Simulation summary

Formula  Symmetry  System  Theory  Result  experiment
Cu4KS3  P4/mmm  (101) surface plane  DFT-r2SCAN  electron work function 3.93 eV  -
C2CaNi  Amm2  -  DFT-r2SCAN  formation energy -0.26 eV per atom  -
Ba4Ir3O10  Cmce  -  DFT-r2SCAN  computed bandgap 0.00 eV  -
silica  C2/m  -  diffusion Monte Carlo on cohesion (with LDA's fixed nodes, against r²SCAN)  cohesive energy correction ΔE_coh from diffusion quantum Monte Carlo 0.01 eV per atom  -
potassium ferrate  Pnma  -  r²SCAN+U  mass per unit volume 2.89 g/cm3; signed distance to the hull of all other phases (positive above) 73 meV/atom  density = 2.829 g/cm³
TaRu7  P-6m2  -  DFT-r2SCAN  mass per unit volume 13.16 g/cm3; signed distance to the hull of all other phases (positive above) 39 meV/atom; E_coh 6.60 eV per atom; density of states at the Fermi level 1.02 per eV per atom  -
Ge2PtTb  Immm  (001) surface plane  DFT-r2SCAN  surface formation energy 1.20 J/m²  -
β-divanadium nitride  -  -  DFT-r2SCAN  elastic shear modulus 151 GPa; Young modulus 385 GPa  -
perovskite CaNbO3  -  -  PBEsol+DMFT at 600 K, paramagnetic  DFT+DMFT mass enhancement factor 1.36; linear specific-heat coefficient γ (DMFT, per f.u.) 7.5 mJ/(mol K²); instantaneous on-site magnetic moment m_inst (DMFT) 1.497 Bohr magnetons; local magnetic moment at long times in dynamical mean-field theory 0.28 Bohr magnetons; DMFT bandgap E_g in the PM phase 0.0 eV  -
Fe2GeNNa  Cmcm  -  DFT-r2SCAN  maximum magnetic moment on an individual atom 2.17 Bohr magnetons; magnetisation μ_0M 0.00 T; Fermi-level spin polarization magnitude 0.00 %; energetic preference for ferromagnetism over the lowest-lying alternative ordering -232 meV per magnetic atom  -
Al3Fe2Si3  P2_1/c  (011) surface plane, no spin  DFT-r2SCAN  surface formation energy 1.70 J/m²  -
NbSe2Sn  P-6m2  -  DFT-r2SCAN  average volume per atom 23.8 Å³ per atom  -
Y4Pd15Bi  P4/mmm  -  DFT-r2SCAN  formation energy -0.76 eV per atom  -
Ba2CuO2Cl  R-3m  -  r²SCAN+rVV10  elastic shear modulus 15 GPa; Young modulus 42 GPa  -
PdSe2  C2/c  -  DFT-r2SCAN  magnetic moment 0.00 μB/atom  -
La4LiNiO8  Cmmm  -  DFT-HSE06  maximum magnetic moment on an individual atom 0.83 Bohr magnetons; magnetisation μ_0M 0.00 T; energetic preference for ferromagnetism over the lowest-lying alternative ordering -1 meV per magnetic atom  -